Relaxed structures from a DFT study of interstitial C near the interface of amorphous HfO2 on amorphous InGaZn4O7

They can include metastable forms and reference structures, such as a clean host or a free molecule. Learned potentials proposed many of the starting structures, and made any amorphous part.

A periodic cell (CGa11Hf40In11O157Zn44, charge +2), relaxed in r2SCAN:
264
Lattice="11 0 0 0 11 0 0 0 26.5684" pbc="T T T"
O 4.332 8.623 0.197
O 10.986 7.075 0.545
O 2.935 6.49 0.655
In 1.44 2.58 0.92
O 6.7 8.876 0.946
O 9.603 9.247 0.946
Zn 7.339 7.045 1.129
O 1.796 10.063 1.179
Zn 10.948 10.66 1.205
O 6.135 5.516 1.307
Zn 5.938 1.731 1.455
O 1.264 4.531 1.495
Zn 2.776 8.406 1.46
O 5.133 10.948 1.511
In 7.948 10.385 1.643
Zn 4.4 6.023 1.983
Zn 3.278 0.069 2.108
O 10.885 1.611 2.073
Zn 10.122 7.742 2.218
O 7.826 1.356 2.281
O 2.611 1.855 2.486
O 5.338 3.21 2.488
Zn 5.469 9.09 2.55
O 8.84 4.083 2.699
Zn 6.863 4.334 2.711
Ga 9.271 2.331 2.817
O 8.361 7.176 2.815
O 4.115 7.801 2.87
Zn 1.45 5.185 3.264
O 3.442 5.4 3.612
O 6.979 9.905 3.6
In 3.732 3.211 3.745
O 0.068 6.504 3.661
Zn 0.974 1.846 3.771
O 10.213 9.182 3.903
O 3.921 10.567 3.961
In 8.977 5.664 4.168
Zn 5.723 0.209 4.386
O 9.926 1.859 4.547
O 1.707 3.533 4.452
Zn 8.179 8.7 4.532
O 7.015 4.859 4.622
Ga 3.548 7.023 4.64
O 2.129 8.361 4.558
Ga 0.346 7.965 4.779
Zn 10.116 10.928 4.767
O 5.013 2.05 5.017
O 1.24 0.293 5.102
Ga 2.705 10.024 5.17
Zn 6.354 3.34 5.521
O 8.234 7.172 5.694
O 5.021 7.391 5.681
Zn 1.024 4.688 5.937
O 10.022 4.947 5.881
Zn 9.544 3.053 6.147
Zn 6.475 6.135 6.106
O 8.843 10.342 6.109
O 2.371 6.107 6.238
O 5.97 10.839 6.375
O 0.056 7.929 6.584
Ga 1.158 1.35 6.657
O 7.747 2.403 6.739
Zn 5.337 8.972 6.748
Zn 4.653 1.309 6.77
Ga 7.656 0.484 6.938
O 0.45 3.003 6.937
O 5.32 4.502 6.885
O 3.27 9.484 6.877
O 2.832 1.123 7.391
In 9.434 6.57 7.351
Zn 10.181 9.564 7.398
Zn 3.681 5.302 7.487
Zn 1.961 7.676 7.553
O 0.032 0.329 7.7
O 7.604 5.515 7.983
O 6.328 8.337 8.343
In 6.553 3.659 8.438
O 5.208 2.02 8.503
Ga 2.652 10.464 8.467
O 7.674 0.267 8.75
Zn 0.625 3.892 8.736
O 10.676 5.579 8.743
O 3.457 6.911 8.837
O 9.379 8.384 8.768
O 1.415 9.117 8.819
O 2.588 4.158 8.88
Zn 3.296 2.367 9.212
Ga 0.215 0.936 9.444
Zn 4.619 8.36 9.442
Zn 5.733 0.546 9.623
In 6.725 6.463 9.615
O 4.18 10.254 9.591
O 2.022 0.788 9.822
O 10.662 2.609 9.83
In 7.691 9.348 9.807
O 5.323 4.904 10.029
In 10.93 8.95 10.324
Zn 8.258 1.365 10.426
O 7.355 3.13 10.417
In 3.267 5.522 10.444
O 10.081 10.886 10.383
Ga 10.272 5.927 10.479
O 8.418 6.13 10.891
O 6.04 8.01 10.855
O 4.055 2.108 11.041
O 0.54 7.119 11.078
O 6.894 10.996 11.099
Zn 5.561 3.362 11.362
In 3.316 0.003 11.523
O 8.925 8.876 11.514
Zn 8.406 4.277 11.648
O 10.408 4.569 11.742
Zn 10.771 2.645 11.786
O 1.573 9.818 11.929
O 2.278 4.604 12.083
O 3.699 6.9 12.099
Zn 2.06 7.978 12.168
Zn 9.396 10.643 12.244
O 9.081 1.618 12.292
Zn 2.744 2.685 12.416
Zn 8.28 7.392 12.553
Ga 5.156 7.963 12.56
O 4.691 9.752 12.589
Zn 6.366 10.786 12.941
O 1.013 1.857 13.01
Zn 0.572 5.468 13.068
O 5.143 4.019 13.162
O 6.519 7.035 13.427
O 3.707 0.968 13.461
O 8.183 4.126 13.585
Zn 3.503 5.161 13.579
Zn 1.034 10.904 13.694
O 6.545 1.618 13.784
O 1.372 7.154 13.778
Ga 8.27 2.291 13.854
O 9.53 6.697 13.897
O 10.201 10.008 13.882
Zn 6.476 5.09 13.993
Zn 10.733 8.157 14.309
O 7.144 9.595 14.291
O 2.968 3.242 14.433
Zn 4.064 10.286 14.598
Hf 4.815 2.247 14.671
O 10.948 4.314 14.664
O 4.497 8.245 14.746
O 2.161 9.774 14.9
Hf 1.151 2.737 15.01
O 9.306 1.548 15.183
Hf 9.288 5.293 15.352
O 3.123 5.8 15.398
Hf 2.555 7.751 15.41
Hf 8.726 10.35 15.36
Hf 6.485 7.858 15.519
O 7.263 5.917 15.626
O 0.968 0.916 15.656
O 4.76 0.705 16.027
O 5.156 3.795 16.016
O 8.451 8.373 16.125
O 0.621 7.978 16.162
O 8.225 3.793 16.264
O 7.526 0.487 16.542
O 10.226 10.042 16.63
O 1.856 3.361 16.858
Hf 1.292 10.311 16.876
O 5.349 6.552 17.024
O 5.858 9.099 17.017
Hf 3.431 4.666 17.052
Hf 8.753 2.072 17.205
O 9.812 6.051 17.166
O 2.869 8.783 17.204
Hf 6.606 4.728 17.37
Hf 10.059 8.074 17.439
Hf 5.842 0.057 17.648
O 1.952 0.703 18.124
O 10.256 3.518 18.108
Hf 4.428 7.925 18.188
O 10.161 1.048 18.32
O 7.27 2.861 18.336
O 2.967 6.197 18.296
Hf 0.934 2.321 18.538
O 4.887 4.239 18.488
O 0.282 9.43 18.678
O 7.673 5.831 18.778
O 8.749 8.681 18.941
O 7.511 0.254 19.003
O 4.713 9.882 18.97
O 5.121 1.492 19.233
Hf 9.55 5.098 19.191
O 2.313 3.76 19.337
O 0.347 6.874 19.412
Hf 9.391 10.612 19.568
O 5.654 7.429 19.802
Hf 4.201 3.229 20.088
Hf 1.897 5.669 20.088
Hf 7.2 1.953 20.256
Hf 7.665 7.656 20.262
Hf 1.06 8.737 20.361
O 8.589 3.658 20.459
O 2.821 7.619 20.528
O 0.617 1.983 20.556
O 2.397 10.277 20.579
Hf 4.361 10.962 20.559
O 10.939 4.651 20.749
O 8.974 1.116 20.861
O 9.029 6.42 20.909
O 5.927 3.369 21.146
O 3.703 5.124 21.116
O 10.881 10.336 21.13
O 3.325 1.64 21.183
O 8.344 9.503 21.344
O 6.189 0.484 21.432
Hf 9.987 2.717 21.589
Hf 4.701 7.404 21.599
Hf 1.582 0.672 21.821
O 4.726 9.435 21.907
O 10.953 7.999 22.121
O 6.716 7.91 22.156
O 1.479 5.992 22.259
Hf 10.317 5.902 22.374
O 5.644 5.814 22.678
Hf 6.619 10.001 22.7
O 7.97 2.494 22.816
Hf 6.72 4.057 22.91
Hf 9.817 9.824 22.881
O 10.927 1.341 23.008
O 2.193 3.481 23.027
O 1.709 9.725 23.077
O 10.434 3.958 23.231
Hf 3.459 4.95 23.151
O 3.591 7.225 23.339
O 8.303 5.498 23.356
Hf 1.547 7.682 23.478
O 8.273 10.918 23.618
O 4.874 3.49 23.725
O 2.367 1.052 23.786
O 8.784 8.286 23.848
Hf 7.082 7.047 24.113
O 5.754 0.551 24.193
Hf 0.889 2.746 24.259
O 10.979 6.688 24.492
O 5.991 8.812 24.523
Hf 7.521 1.462 24.749
Hf 4.091 1.893 24.821
O 10.78 9.667 24.786
Zn 9.254 4.355 24.895
O 2.524 5.665 24.863
Hf 1.849 10.403 25.014
O 7.483 3.587 25.077
O 5.577 6.052 25.254
O 2.188 8.409 25.276
O 9.546 1.583 25.539
Hf 3.933 7.177 25.512
O 3.674 0.028 25.712
O 2.533 2.861 25.737
O 0.033 4.018 25.736
Hf 9.831 8.057 25.689
O 0.646 1.111 25.797
O 8.203 6.872 25.904
Hf 5.533 10.118 26.108
C 10.341 0.843 26.153
O 5.449 2.429 26.215
O 7.284 0.22 26.331
Zn 6.051 4.352 26.271
Hf 1.139 5.644 26.397

A periodic cell (CGa11Hf40In11O157Zn44, charge +3, net moment 1 μB), relaxed in r2SCAN:
264
Lattice="11 0 0 0 11 0 0 0 26.5684" pbc="T T T"
O 4.362 8.579 0.186
O 10.961 7.059 0.514
O 2.924 6.455 0.695
O 6.742 8.891 0.936
O 9.723 9.37 0.908
In 1.372 2.53 0.971
Zn 7.327 7.037 1.106
O 6.163 5.485 1.293
O 1.912 9.993 1.302
Zn 5.941 1.731 1.428
O 1.214 4.496 1.508
Zn 2.876 8.353 1.533
O 5.16 10.939 1.503
In 8.002 10.401 1.598
Zn 0.156 10.333 1.924
O 10.839 1.444 2.049
Zn 4.44 5.978 1.992
Zn 3.337 0.082 2.148
Zn 10.088 7.691 2.143
O 7.82 1.359 2.26
O 2.582 1.841 2.524
O 5.331 3.206 2.47
Zn 5.536 9.101 2.557
O 8.863 4.062 2.712
Zn 6.883 4.306 2.709
Ga 9.272 2.303 2.82
O 8.369 7.181 2.774
O 4.237 7.764 2.888
Zn 1.461 5.212 3.25
O 3.451 5.405 3.616
O 0.084 6.563 3.61
O 7.021 9.951 3.602
In 3.734 3.218 3.747
O 10.53 9.401 3.675
Zn 0.966 1.872 3.801
O 3.982 10.579 3.981
In 8.977 5.703 4.149
Zn 5.763 0.266 4.377
O 1.706 3.565 4.442
O 9.967 1.882 4.546
O 2.219 8.378 4.532
O 7.026 4.882 4.612
Ga 3.61 7.024 4.646
Ga 0.418 8.042 4.675
Zn 7.988 8.82 4.769
Zn 10.165 10.954 4.821
O 5.033 2.078 5.016
O 1.286 0.321 5.125
Ga 2.752 10.049 5.177
Zn 6.382 3.36 5.524
O 8.239 7.207 5.68
O 5.068 7.407 5.701
Zn 1.042 4.736 5.929
O 10.036 4.995 5.854
Zn 9.571 3.099 6.145
Zn 6.49 6.127 6.136
O 8.851 10.305 6.071
O 2.4 6.137 6.236
O 6.01 10.852 6.361
O 0.057 7.99 6.466
Ga 1.187 1.399 6.667
O 7.784 2.411 6.712
Zn 4.685 1.325 6.769
Zn 5.34 8.995 6.772
Ga 7.692 0.5 6.931
O 0.479 3.056 6.925
O 5.324 4.503 6.885
O 3.301 9.499 6.882
In 9.46 6.614 7.33
O 2.857 1.143 7.393
Zn 10.296 9.584 7.417
Zn 3.693 5.319 7.501
Zn 1.99 7.706 7.517
O 10.977 0.419 7.66
O 7.609 5.545 7.955
O 6.349 8.362 8.347
In 6.556 3.682 8.446
O 5.23 2.028 8.501
Ga 2.663 10.485 8.463
O 7.704 0.283 8.736
Zn 0.638 3.921 8.736
O 10.687 5.607 8.718
O 9.412 8.402 8.736
O 1.35 9.176 8.718
O 3.456 6.946 8.838
O 2.603 4.178 8.878
Zn 3.308 2.384 9.207
Ga 0.203 0.966 9.426
Zn 4.638 8.374 9.458
Zn 5.74 0.555 9.625
In 6.739 6.482 9.61
O 4.176 10.265 9.59
O 2.011 0.799 9.802
O 10.669 2.64 9.825
In 7.725 9.366 9.789
O 5.329 4.925 10.016
In 10.954 8.973 10.329
Zn 8.261 1.387 10.417
O 7.359 3.152 10.413
In 3.267 5.545 10.444
O 10.083 10.9 10.364
Ga 10.288 5.948 10.46
O 8.434 6.147 10.872
O 6.052 8.022 10.856
O 4.057 2.117 11.031
O 0.577 7.131 11.033
O 6.908 0.003 11.083
Zn 5.56 3.378 11.357
In 3.31 0.019 11.519
O 8.947 8.883 11.496
Zn 8.418 4.299 11.643
O 10.418 4.591 11.729
Zn 10.776 2.664 11.782
O 1.569 9.82 11.898
O 2.282 4.614 12.08
O 3.704 6.91 12.096
Zn 2.067 7.985 12.163
Zn 9.398 10.658 12.228
O 9.084 1.633 12.278
Zn 2.745 2.697 12.415
Zn 8.281 7.407 12.539
Ga 5.158 7.978 12.559
O 4.688 9.767 12.577
Zn 6.364 10.797 12.925
O 1.012 1.867 13.008
Zn 0.574 5.47 13.068
O 5.139 4.027 13.157
O 6.522 7.042 13.416
O 3.698 0.982 13.451
O 8.183 4.135 13.576
Zn 3.502 5.169 13.58
Zn 1.022 10.922 13.691
O 6.539 1.626 13.768
Ga 8.264 2.299 13.84
O 1.358 7.164 13.761
O 9.521 6.703 13.888
O 10.195 10.021 13.868
Zn 6.475 5.099 13.981
Zn 10.718 8.167 14.296
O 7.138 9.6 14.273
O 2.966 3.253 14.437
Zn 4.057 10.295 14.587
Hf 4.811 2.254 14.665
O 10.943 4.32 14.66
O 4.489 8.251 14.728
O 2.151 9.788 14.886
Hf 1.15 2.749 15.013
O 9.29 1.551 15.173
Hf 9.279 5.297 15.343
Hf 8.714 10.363 15.345
O 3.107 5.813 15.396
Hf 2.541 7.764 15.39
Hf 6.481 7.862 15.501
O 7.255 5.921 15.62
O 0.954 0.928 15.659
O 4.751 0.705 16.015
O 5.15 3.8 16.014
O 0.605 7.99 16.146
O 8.439 8.38 16.109
O 8.215 3.799 16.261
O 7.512 0.489 16.537
O 10.208 10.053 16.62
O 1.849 3.369 16.865
Hf 1.274 10.314 16.867
Hf 3.422 4.681 17.047
O 5.334 6.542 17.011
O 5.847 9.095 17.003
Hf 8.74 2.076 17.196
O 9.796 6.054 17.161
O 2.853 8.778 17.191
Hf 6.592 4.725 17.36
Hf 10.038 8.079 17.42
Hf 5.827 0.053 17.637
O 1.933 0.697 18.126
O 10.242 3.519 18.112
Hf 4.421 7.924 18.163
O 10.142 1.05 18.321
O 7.256 2.859 18.333
O 2.958 6.196 18.315
Hf 0.92 2.319 18.536
O 4.872 4.234 18.485
O 0.257 9.423 18.667
O 7.657 5.84 18.781
O 8.728 8.672 18.931
O 7.492 0.248 18.997
O 4.699 9.872 18.959
O 5.094 1.483 19.224
Hf 9.543 5.103 19.185
O 2.29 3.745 19.353
O 0.326 6.855 19.412
Hf 9.37 10.608 19.551
O 5.613 7.411 19.796
Hf 4.183 3.215 20.075
Hf 1.875 5.654 20.097
Hf 7.181 1.944 20.249
Hf 7.637 7.627 20.231
Hf 1.032 8.724 20.35
O 8.566 3.655 20.468
Hf 4.335 10.95 20.548
O 0.597 1.972 20.564
O 2.769 7.599 20.588
O 2.37 10.265 20.574
O 10.918 4.641 20.75
O 8.955 1.103 20.862
O 9.013 6.419 20.907
O 5.905 3.36 21.137
O 3.683 5.106 21.121
O 10.863 10.326 21.13
O 3.304 1.623 21.201
O 8.312 9.494 21.33
O 6.16 0.473 21.417
Hf 9.966 2.711 21.584
Hf 4.675 7.386 21.593
Hf 1.558 0.655 21.818
O 4.698 9.414 21.894
O 6.696 7.886 22.139
O 10.953 7.988 22.107
O 1.464 5.943 22.282
Hf 10.295 5.896 22.373
O 5.618 5.799 22.68
Hf 6.588 9.974 22.67
O 7.931 2.476 22.813
Hf 9.759 9.829 22.85
Hf 6.699 4.059 22.888
O 10.893 1.328 23.025
O 2.187 3.446 23.066
O 1.755 9.69 23.086
O 10.421 3.944 23.233
Hf 3.455 4.934 23.153
O 8.29 5.49 23.35
O 3.582 7.182 23.363
Hf 1.546 7.658 23.448
O 8.216 10.912 23.612
O 4.857 3.464 23.725
O 2.291 1.023 23.82
O 8.786 8.268 23.82
Hf 7.073 7.048 24.106
O 5.672 0.538 24.162
Hf 0.873 2.725 24.259
O 10.973 6.686 24.48
O 6.013 8.822 24.505
Hf 7.397 1.471 24.698
O 10.755 9.692 24.74
Hf 4.035 1.862 24.81
Zn 9.23 4.345 24.88
O 2.533 5.582 24.905
Hf 1.832 10.334 25.014
O 7.452 3.587 25.059
O 5.575 6.051 25.256
O 2.149 8.353 25.288
O 9.471 1.652 25.49
Hf 3.906 7.124 25.534
O 0.005 3.986 25.746
Hf 9.842 8.072 25.657
O 3.65 10.988 25.713
O 2.448 2.747 25.786
O 0.519 0.95 25.908
O 8.206 6.906 25.892
C 10.242 0.839 25.968
Hf 5.527 10.097 26.101
O 5.428 2.401 26.179
O 7.274 0.229 26.294
Zn 6.041 4.338 26.255
Hf 1.121 5.611 26.406

A periodic cell (CGa11Hf40In11O157Zn44, charge -1, net moment 1 μB), relaxed in r2SCAN:
264
Lattice="11 0 0 0 11 0 0 0 26.5684" pbc="T T T"
O 4.437 8.62 0.058
O 0.024 7.002 0.486
O 3.071 6.399 0.599
O 9.415 9.021 0.664
In 1.53 2.588 0.848
Zn 7.317 7.203 1.045
O 6.72 9.044 1.012
O 2.033 9.994 1.172
Zn 0.326 10.939 1.181
O 6.24 5.589 1.251
C 9.626 10.082 1.299
Zn 2.954 8.324 1.395
Zn 5.643 2.031 1.494
O 1.374 4.537 1.479
O 5.268 0.124 1.551
In 7.658 10.835 1.862
O 10.853 1.819 2.028
Zn 4.428 5.788 2.004
Zn 3.388 0.067 2.11
Zn 10.137 7.34 2.114
O 7.542 1.868 2.436
O 2.61 1.838 2.495
O 5.103 3.597 2.487
Zn 5.54 9.024 2.606
O 8.922 4.278 2.676
Zn 6.908 4.366 2.657
Ga 9.249 2.496 2.78
O 8.37 7.243 2.796
O 4.21 7.72 2.835
Zn 1.401 5.169 3.259
Zn 0.91 1.867 3.72
O 3.339 5.444 3.679
O 0.046 6.492 3.692
O 6.885 9.95 3.73
In 3.622 3.248 3.836
O 10.183 9.205 3.926
O 3.913 10.53 3.967
In 8.916 5.717 4.232
Zn 8.221 8.708 4.421
Zn 5.647 0.243 4.468
O 9.857 1.901 4.505
O 1.609 3.537 4.478
O 2.12 8.366 4.527
O 6.972 4.886 4.599
Ga 3.559 7.074 4.587
Zn 10.055 10.971 4.699
Ga 0.326 8.002 4.756
O 4.97 2.085 5.012
O 1.212 0.325 5.076
Ga 2.659 10.04 5.16
Zn 6.332 3.366 5.505
O 8.191 7.22 5.692
O 4.983 7.416 5.697
O 9.972 4.97 5.919
Zn 0.968 4.717 5.971
Zn 9.51 3.061 6.134
Zn 6.437 6.16 6.117
O 8.835 10.423 6.114
O 2.297 6.108 6.315
O 5.92 10.883 6.449
Ga 1.135 1.365 6.64
O 0.03 7.96 6.568
O 7.707 2.437 6.746
Zn 4.622 1.373 6.795
Zn 5.305 9 6.76
Ga 7.627 0.519 6.947
O 0.393 2.999 6.949
O 5.295 4.516 6.886
O 3.23 9.51 6.867
O 2.805 1.154 7.397
In 9.41 6.607 7.357
Zn 10.138 9.589 7.358
Zn 3.65 5.308 7.489
Zn 1.929 7.665 7.567
O 0.081 0.295 7.716
O 7.582 5.547 7.976
O 6.313 8.357 8.349
In 6.553 3.673 8.433
O 5.189 2.049 8.53
Ga 2.633 10.474 8.462
Zn 0.602 3.901 8.735
O 10.665 5.6 8.746
O 7.677 0.29 8.761
O 9.372 8.412 8.76
O 2.564 4.156 8.901
O 3.466 6.91 8.859
O 1.448 9.089 8.858
Zn 3.277 2.374 9.232
Ga 0.216 0.939 9.446
Zn 4.607 8.372 9.451
Zn 5.731 0.553 9.613
In 6.705 6.472 9.625
O 4.175 10.269 9.587
O 2.02 0.791 9.838
O 10.637 2.606 9.827
In 7.677 9.358 9.809
O 5.323 4.901 10.051
In 10.924 8.947 10.311
Zn 8.259 1.371 10.431
O 7.355 3.132 10.425
O 10.092 10.888 10.397
In 3.271 5.521 10.453
Ga 10.267 5.929 10.484
O 8.414 6.132 10.894
O 6.027 8.02 10.868
O 6.887 0.007 11.104
O 4.052 2.108 11.059
O 0.522 7.124 11.104
Zn 5.562 3.357 11.367
O 8.921 8.88 11.511
In 3.331 10.997 11.53
Zn 8.405 4.274 11.641
O 10.407 4.56 11.735
Zn 10.758 2.634 11.783
O 1.592 9.809 11.94
O 2.271 4.608 12.09
O 3.71 6.885 12.131
Zn 2.068 7.967 12.172
O 9.078 1.603 12.307
Zn 9.405 10.635 12.252
Zn 2.728 2.684 12.401
Zn 8.301 7.392 12.552
Ga 5.164 7.957 12.585
O 4.708 9.75 12.605
Zn 6.385 10.785 12.949
O 1.012 1.833 12.984
Zn 0.581 5.457 13.06
O 5.148 4.013 13.177
O 6.547 7.027 13.425
O 3.709 0.948 13.476
O 8.193 4.11 13.576
Zn 3.497 5.144 13.601
Zn 1.061 10.871 13.687
O 6.55 1.618 13.799
O 1.403 7.128 13.786
Ga 8.279 2.278 13.878
O 9.558 6.673 13.881
O 10.223 9.979 13.877
Zn 6.489 5.085 13.978
Zn 10.76 8.129 14.318
O 7.176 9.587 14.282
O 2.957 3.224 14.395
O 10.956 4.281 14.637
Zn 4.091 10.272 14.605
Hf 4.809 2.241 14.673
O 4.532 8.214 14.736
O 2.2 9.734 14.893
Hf 1.147 2.699 14.989
O 9.344 1.532 15.184
Hf 9.299 5.257 15.329
O 3.131 5.763 15.44
Hf 2.598 7.718 15.42
Hf 8.758 10.326 15.363
Hf 6.527 7.839 15.523
O 0.997 0.863 15.613
O 7.286 5.888 15.609
O 4.78 0.694 16.026
O 5.127 3.768 16.037
O 8.489 8.342 16.103
O 8.23 3.754 16.236
O 0.664 7.958 16.156
O 7.549 0.473 16.522
O 10.257 10.004 16.623
O 1.872 3.303 16.812
Hf 1.325 10.274 16.859
O 5.413 6.567 17.01
O 5.899 9.104 17.003
Hf 3.425 4.624 17.107
O 9.845 6.022 17.112
Hf 8.767 2.054 17.225
O 2.915 8.763 17.2
Hf 6.638 4.71 17.373
Hf 10.113 8.029 17.449
Hf 5.872 0.071 17.656
O 10.298 3.503 18.049
O 1.988 0.672 18.09
Hf 4.501 7.922 18.182
O 10.202 1.024 18.29
O 7.281 2.859 18.331
O 3.02 6.214 18.314
Hf 0.952 2.281 18.516
O 4.927 4.263 18.494
O 0.338 9.388 18.645
O 7.725 5.799 18.737
O 8.77 8.658 18.899
O 7.553 0.286 18.981
O 4.755 9.873 18.962
O 5.123 1.472 19.192
O 2.363 3.773 19.218
Hf 9.613 5.092 19.166
O 0.341 6.824 19.3
Hf 9.414 10.584 19.564
O 5.685 7.417 19.808
Hf 4.24 3.202 20.07
Hf 1.894 5.65 20.068
Hf 7.267 1.971 20.305
Hf 7.71 7.671 20.281
O 8.71 3.619 20.367
Hf 1.118 8.754 20.352
O 0.683 1.958 20.518
O 2.81 7.554 20.612
O 2.444 10.286 20.617
Hf 4.402 10.951 20.563
O 0 4.648 20.714
O 9.04 1.101 20.833
O 9.043 6.393 20.909
O 5.954 3.394 21.081
O 10.937 10.319 21.057
O 3.396 1.647 21.21
O 3.634 4.965 21.176
O 8.414 9.503 21.277
O 6.221 0.506 21.408
Hf 10.066 2.714 21.564
Hf 4.745 7.353 21.641
Hf 1.637 0.704 21.887
O 4.779 9.429 21.877
O 0.06 7.951 22.027
O 6.757 7.976 22.137
O 1.491 5.891 22.268
Hf 10.287 5.867 22.433
O 7.919 2.51 22.64
O 5.815 5.855 22.583
Hf 6.669 10.031 22.695
O 10.868 1.109 22.949
O 1.762 3.139 22.893
Hf 6.604 4.03 22.946
Hf 9.983 9.847 22.864
Hf 2.979 4.572 23.092
O 1.627 9.716 23.094
O 10.368 3.921 23.19
O 8.33 5.439 23.399
O 3.677 7.37 23.36
Hf 1.652 7.68 23.421
O 4.675 3.436 23.573
O 8.359 10.842 23.569
O 8.948 8.155 23.668
O 2.368 0.946 23.867
Hf 7.153 7.037 24.029
O 5.797 0.597 24.2
O 0.067 6.606 24.391
Hf 0.589 2.413 24.498
O 6.211 8.904 24.508
Hf 7.81 1.469 24.667
Hf 4.108 1.862 24.826
O 2.557 5.655 24.76
O 10.771 9.638 24.821
O 7.237 3.544 24.949
Zn 9.198 4.106 24.87
O 9.604 2.076 25.099
O 5.661 6.09 25.171
Hf 1.892 10.371 25.153
O 2.138 8.309 25.299
Hf 3.99 7.13 25.446
Hf 9.92 7.916 25.485
O 2.451 2.959 25.552
O 0.056 4.07 25.736
O 3.766 0.026 25.762
O 8.206 6.93 25.851
O 0.897 0.922 26.093
Hf 5.659 10.178 26.068
Zn 6.004 4.43 26.233
O 7.333 0.422 26.328
O 5.107 2.675 26.327
Hf 1.226 5.586 26.337
